DFT results

| Compound | System | Theory | H–Ta bond length at the defect [Å] | Total spin moment m_spin [μ_B] |
|---|---|---|---|---|
| monoclinic ZrO2 | Ta-H pair (Ta_Zr–H_i), charge state -1, C1 symmetry | r²SCAN | 1.795 | 1 |